DFT results

Sr11Ge4N6 (P4/nbm); r²SCAN; basal-plane hole effective mass: 0.59 m_e
ZrCu2Al5 (I4/mmm); r²SCAN; optical dielectric constant (real part, 633 nm): 3.9; imaginary permittivity ε″ at 633 nm: 25
ZrSc5 (Amm2); r²SCAN; EFG Vzz (Zr): 4.84 ×10²¹ V/m²; EFG asymmetry (Zr): 0.91; Zr quadrupolar coupling magnitude: 20.6 MHz; highest pure quadrupole resonance frequency of zirconium: 5.52 MHz
PdTa2Te5 (Cmcm); r2SCAN+rVV10; mean Bader effective charge QB of Pd: -0.48 e; mean Bader effective charge QB of Ta: 1.42 e; mean Bader effective charge QB of Te: -0.47 e
GaCuSrBa (R3m); r2SCAN+rVV10; optical dielectric constant (real part, 633 nm): -8.8; imaginary permittivity ε″ at 633 nm: 9.1
RaAs2F12 (P1); r2SCAN+rVV10 shifted to the HSE06 gap; absorption threshold for vertical transitions at α = 1 μm⁻¹: 8.47 eV; calculated offset of the absorption onset above the band gap: 0.46 eV; absorption threshold for vertical transitions at α = 10 μm⁻¹: 8.81 eV; absorption coefficient at 589 nm from direct transitions: 0.00 per μm; ideal solar cell efficiency for a 0.5 μm thick absorber with direct absorption only: 0.0 %
DyNd2Tl3Se6 (C2/m); r2SCAN+rVV10; CBM effective mass: 0.78 m_e
CeCs2I2Br4 (I4/mmm); r2SCAN+rVV10 shifted to the HSE06 gap; n(0): 1.96; electronic dielectric constant: 3.85; refractive index at 589 nm: 2.13; Δn(λ → ∞): 0.086; birefringence at 589 nm: 0.171; absorption threshold for vertical transitions at α = 1 μm⁻¹: 2.41 eV
In6Y5Ca (Immm); r²SCAN; shortest Y–In distance: 3.23 Å; shortest Ca–In distance: 3.29 Å
MgCeTl2Se4 (P2/m); r2SCAN+rVV10; calculated smallest valence-to-conduction band separation at the same k-point: 0.42 eV; calculated band gap including spin-orbit coupling: 0.27 eV
GaY4SiN (Cmcm); r²SCAN; electron occupation of the 3p subshell per silicon atom: 3.3; DOS-weighted average of E − EF over occupied Si 3p states: -2.13 eV; electron occupation of the 2p subshell per nitrogen atom: 4.1; DOS-weighted average of E − EF over occupied N 2p states: -3.93 eV
RbLaCuO3 (C2/m); HSE06; calculated Eg: 3.29 eV
Cu2MnPaO6 (P1); r2SCAN+U; hole effective mass at 18° from [1−11]: 1.7 m_e; hole effective mass mh* at 16° from [010]: 3.5 m_e; hole effective mass at 5° from [10−1]: 26 m_e
In2Ag2Mg5 (Cmce); r²SCAN; Fermi-level DOS projected onto Ag 4d orbitals (per eV per Ag atom): 0.026; Fermi-level DOS projected onto In 5s orbitals (per eV per In atom): 0.085; Fermi-level DOS projected onto In 5p orbitals (per eV per In atom): 0.66
AuCu5 (Cm); r²SCAN (remark: metallic, and in good metals electrons carry most of the heat); B/G: 3.56; longitudinal elastic wave velocity (vl): 4.38 km/s; transverse speed of sound: 1.98 km/s; mean acoustic wave velocity: 2.23 km/s; θD: 285 K; theoretical minimum κL: 0.86 W m⁻¹ K⁻¹
Al5Ag (Pmmm); r²SCAN; L* value: 93; colour parameter a*: 1; b* coordinate in CIELAB colour space: -1; chroma (C*ab): 1
diantimony triselenide (Sb2Se3) (P21/c); r2SCAN+rVV10; C46: 1.0 GPa
PdVTi2N (P4/mmm); r²SCAN; L* value: 80; colour parameter a*: -2; b* coordinate in CIELAB colour space: 2; chroma (C*ab): 3
C9H11MnN9O2 (C2/c); r2SCAN+rVV10; CBM effective mass: 16.00 m_e
Zn3Cu6Ge (P21/m); r²SCAN; density of states at the Fermi level: 0.25 per eV per atom
BiAg2BaF8 (Pmn21); r²SCAN; magnetisation μ0M: 0.060 T; Fermi-level spin polarization: -100 %
AgCsO2 (Cmcm); r²SCAN; CBM effective mass: 2.30 m_e
FeAg2RbF8 (P-1); r2SCAN+U; ΔE to next VB (same spin): 0.06 eV
Zr2Ge (P-62m); r²SCAN (remark: metallic, and in good metals electrons carry most of the heat); electronic heat conductivity λe at room temperature by the Wiedemann–Franz–Lorenz law: 16 W m⁻¹ K⁻¹; B/G: 1.75; longitudinal elastic wave velocity (vl): 5.69 km/s; transverse speed of sound: 3.24 km/s; mean acoustic wave velocity: 3.60 km/s; θD: 392 K; theoretical minimum κL: 0.91 W m⁻¹ K⁻¹